First-principles data

compound & symmetry & case & functional & remark & E_surf [J/m^2] & experiment \\
\hline
Mn4Ir3Al & I-4m2 & (112) surface & r²SCAN & - & 2.11 & - \\
ZnV3O4(201) slab & Pm-3m & - & r²SCAN & - & 1.54 & - \\
arsenic(V) fluoride(321) slab & I4/m & - & r2SCAN+rVV10 & perhaps lowered by a distortion & 0.28 & - \\
Cu2OsRe3S8(001) slab & I-42m & - & r²SCAN & - & 0.60 & - \\
Ba3Ni2O6(001) slab & I4/mmm & - & r²SCAN & - & 0.41 & - \\
MgCN2 & C2/m & (110) surface & r2SCAN+rVV10 & - & 0.56 & - \\
Cs3Ba2SrBi3(120) slab & Amm2 & - & r2SCAN+rVV10 & may be polar & 0.44 & - \\
Nb5MoBiSb(021) slab & Pmm2 & - & r²SCAN & - & 2.07 & - \\
niobium oxide phosphate(001) slab & P-4m2 & - & r²SCAN & may be polar & 2.05 & - \\
BaReO3(210) slab & Pm-3m & - & r²SCAN & - & 1.44 & - \\
beta-NaFeO2-type magnesium silicon nitride(210) slab & - & - & r²SCAN & - & 2.25 & - \\
perovskite CaTcO3(121) slab & - & - & r²SCAN & - & 1.56 & - \\
V3W2B4C3 & P-6m2 & (10-11) surface & r²SCAN & - & 3.34 & - \\
copper(II) aluminate(211) slab & I41/amd & - & r²SCAN & - & 1.67 & - \\
MgAl2O4 & C2/m & (001) surface & r²SCAN & - & 0.58 & MgAl2O4 (spinel, Fd-3m): mean surface energy = 1.8 J/m² (surface enthalpy, derived indirectly, oxide melt solution calorimetry) \\
NaCuHfS3(011) slab & Cmcm & - & r²SCAN & - & 0.46 & - \\